We ran PET-MAD-S 1.6 (machine-learned potential) on Al1 Au1 B7 Ru3 (space group No. 6) ((001)-plane biaxial strain: +2%) and found that its E(ε) − E(0) is 7.004 meV atom⁻¹ and its mean biaxial stress (tension positive) is 5.136 GPa.

When In3 Ru1 (space group No. 136) (-3% [001] uniaxial strain) is calculated with DFT-PBEsol, the E(ε) − E(0) is 4.868 meV atom⁻¹ and the uniaxial stress σ (positive in tension) is -2.253 GPa.

We ran DFT-PBEsol on MgGeO₃ (magnesium metagermanate) (space group No. 155) ((0001)-plane biaxial strain: -1.2%) and found that its E(ε) − E(0) is 3.812 meV atom⁻¹ and its mean biaxial stress (tension positive) is -4.936 GPa.

We ran MACE-MPA-0 (machine-learned potential) on Cu3 Ni1 Pt2 (space group No. 164) ((0001)-plane biaxial strain: -2%) and found that its E(ε) − E(0) is 12.86 meV atom⁻¹ and its mean biaxial stress (tension positive) is -8.150 GPa.

We ran SevenNet-0 (machine-learned potential) on In4 N8 Sc3 Y1 (space group No. 156) ((11-20)-plane biaxial strain: -2%) and found that its E(ε) − E(0) is 5.471 meV atom⁻¹ and its mean biaxial stress (tension positive) is -2.660 GPa.

We ran GFN1-xTB (tight binding) on C4 Sc1 Ti3 (space group No. 65) ((010)-plane biaxial strain: +3%) and found that its E(ε) − E(0) is 22.08 meV atom⁻¹ and its mean biaxial stress (tension positive) is 10.93 GPa.

We ran PET-OMat-S (machine-learned potential) on Mo1 Ti1 (space group No. 65) ((001)-plane biaxial strain: -1%) and found that its E(ε) − E(0) is 1.859 meV atom⁻¹ and its mean biaxial stress (tension positive) is -1.875 GPa.

We ran DFT-PBE on PbTiO3 (space group Amm2) (-1% biaxial strain in the (100) plane) and found that its E(ε) − E(0) is 0.964 meV atom⁻¹ and its mean biaxial stress (tension positive) is -1.126 GPa.

When Co4 Fe5 Ni1 (space group No. 166) ((0001)-plane biaxial strain: +2.25%) is calculated with MACE-MPA-0 (machine-learned potential), the E(ε) − E(0) is 15.29 meV atom⁻¹ and the mean biaxial stress (tension positive) is 9.008 GPa.

We ran PET-OMAD-S+D3(BJ) (machine-learned potential) on Ga3AlP3As (space group Amm2) (+1.2% uniaxial strain along [100]) and found that its E(ε) − E(0) is 0.974 meV atom⁻¹ and its uniaxial stress σ (positive in tension) is 1.300 GPa.

We ran MACE-MPA-0 (machine-learned potential) on Co2 Fe1 Mn1 Ni4 (space group No. 25) (-1% [100] uniaxial strain) and found that its E(ε) − E(0) is 0.466 meV atom⁻¹ and its uniaxial stress σ (positive in tension) is -1.314 GPa.

When a sheet of Ga3 S1 Se1 Te1 (ε_biax = +1.5% in plane) is calculated with DFT (LDA), the E(ε) − E(0) is 3.598 meV atom⁻¹ and the average in-plane stress σ2D (+ tensile, − compressive) is 1.350 N/m.